DFT results

Formula	Symmetry	Case	Theory	Remark	Result	experiment
LiAg3O2	Ibam	neutral Li-on-Ag antisite (8-fold site), 24-atom cell	HSE06@PBE	-	calculated max. energy gap near EF 1.732 eV; calculated HOMO-LUMO gap 1.732 eV	-
monoclinic Pt1 S1 Se1	No. 11	-	PBE+D3(BJ)	-	formation enthalpy -0.41 eV/atom	-
monoclinic Mo1 Se1 Te3 W1	No. 6	-	rev-vdW-DF2	-	formation enthalpy -0.26 eV/atom	-
rhombohedral B3 C3 Ca1	No. 160	V_B^{0} center, cell size N_atoms = 28	DFT-PBEsol	-	mean outward NN displacement Δr around the defect 0.038 angstrom; largest host-atom relaxation distance 0.853 angstrom	-
rhombohedral Ge1 Si1	No. 166	Mg_Ge center, substituted fraction x = 1/14	GFN1-xTB (tight binding)	-	calculated HOMO-LUMO gap 0.000 eV	-
spinel Sc2MnSe4	-	-	DFT-PBE	-	a 11.15 angstrom	a = 11.11 Å (spinel)
rhombohedral C2 Ta1 Y1	No. 166	(11-20) surface plane, thickness t = 4.9 Å	DFT-r2SCAN	-	electronic density of states near the Fermi level (within about 0.2 eV) 0.504 states/eV per atom	-
zinc-blende GaN	No. 216	Ge_Ga center, substituted fraction x = 1/27	MACE-MPA-0+D3(BJ) (machine-learned potential)	-	substitution energy E_sub 0.80 eV	-
Fe3 Ni2	-	(110) surface slab, ~8 Å slab cut parallel to the {321} planes of the cubic parent structure	DFT-PBEsol	-	electronic density of states near the Fermi level (within about 0.2 eV) 1.088 states/eV per atom; spin polarization near the Fermi level -67.54 %; highest spin magnetic moment among all atomic sites 2.769 μB	-
trigonal In2 N3 Y1	No. 164	-	HSE06@PBE	-	calculated band gap Eg 1.89 eV	-
MgCd3Zn4O8	P3m1	neutral Mg-on-Zn antisite (site 2 of 2), 32-atom cell, from the pure elements	DFT-PBEsol	-	E_form -2.47 eV	-
Bi1 Sb1 Te3	-	2D form	DFT-PBEsol	-	conduction band minimum below the vacuum level 4.53 eV	-
Ga2TeSe	P-3m1	sheet, 1 layer	PBE+D3	doubtful	ionization potential 5.41 eV	-
rhombohedral O3 Sc1 Y1	No. 155	F_O center (site 1 of 2), substituted fraction x = 1/18	DFT-r2SCAN	-	total spin magnetic moment of the cell 1 μB; highest spin magnetic moment among all atomic sites 0.180 μB	-
rutile SnO2	P42/mnm	-	DFT-r2SCAN	-	calculated band gap Eg 1.69 eV	band gap 3.7 eV (rutile, 0 K)
monoclinic Al3 As4 Ga1	No. 8	-	HSE06@PBE	-	calculated band gap Eg 1.84 eV	Ga0.25Al0.75As (alloy, F-43m): band gap 2.0 eV (300 K, indirect, Schottky barrier photoresponse)
monoclinic Hf1 N6 Ti3 Zr2	No. 12	(100) surface plane, thickness t = 9.3 Å	DFT-r2SCAN	-	work function Φ 2.60 eV	-
rhombohedral Li1 O6 Sb1 Sn2	No. 146	V_Sn^{0} center (site 1 of 2), cell size N_atoms = 30	DFT-r2SCAN	-	calculated max. energy gap near EF 0.285 eV; calculated HOMO-LUMO gap 0.000 eV	-
L10 NiPd	P4/mmm	-	DFT-PBEsol	-	elastic stiffness constant C12 127.8 GPa; elastic stiffness constant C13 182.6 GPa; elastic stiffness constant C33 261.7 GPa; elastic stiffness constant C44 123.5 GPa; highest spin magnetic moment among all atomic sites 0.801 μB; Poisson's ratio (Voigt–Reuss–Hill average) 0.326	-
In5GaSe6	-	sheet	DFT-r2SCAN	doubtful	conduction band minimum below the vacuum level 4.30 eV	-
tetragonal Be1 Ge1 P4 Sn1 Zn1	No. 82	(100) surface plane, thickness t = 8.1 Å	DFT-r2SCAN	-	conduction band minimum below the vacuum level 4.26 eV	-
tetragonal C3 Ta1 Ti1 V1	No. 107	-	DFT-PBEsol	-	a 3.046 angstrom; c 12.85 angstrom; density 8.794 g/cm^3; mean nearest-neighbor separation 2.087 angstrom; minimum nearest-neighbour distance 2.038 angstrom	-
monoclinic Cd1 Mg1 O4 Zn2	No. 6	-	DFT-PBE	-	mean bond length at the Mg site for 4-fold coordination 2.020 angstrom; mean bond length at the Cd site for 4-fold coordination 2.201 angstrom	-
monoclinic Al4 Ge1 O8	No. 12	-	DFT-PBEsol	-	calculated lowest direct bandgap 3.571 eV	-
monoclinic Bi2 S3 Sb2 Se1 Te2	No. 8	-	HSE06@PBE	-	calculated band gap Eg 0.68 eV	-
hexagonal Ca1 Pb1 Pd1	No. 189	Ca_Pd^{0} center (next to 6 Ca and 3 Pb), 27-atom cell, chemical potentials of the pure elements	MACE-MPA-0 (machine-learned potential)	-	E_form 1.81 eV	-
monoclinic Nb1 O8 Ta1 Y2	No. 5	-	DFT-HSE06	-	calculated band gap Eg 5.26 eV	-
GeSi5N8	I-4	neutral Si vacancy (site 2 of 2), 28-atom cell	DFT-HSE06	-	calculated max. energy gap near EF 2.508 eV; calculated HOMO-LUMO gap 1.446 eV; total spin magnetic moment of the cell 4 μB; highest spin magnetic moment among all atomic sites 0.527 μB	-
In2Cu	Fm-3m	neutral Cu-on-In antisite, 24-atom cell, Cu-rich	SevenNet-0 (machine-learned potential)	-	E_form 0.70 eV	-
gudmundite (FeSbS)	-	(010) surface plane, thickness t = 11.7 Å	DFT (LDA)	doubtful	calculated lowest direct bandgap 0.259 eV	-
orthorhombic Nb1 O4 Ti1	No. 65	-	DFT-PBE	-	mean atomic volume 11.3 A^3/atom	-
monoclinic O2 Sn1 Sr1	No. 11	-	PET-OMAD-S (machine-learned potential)	-	mean atomic volume 20.1 A^3/atom	-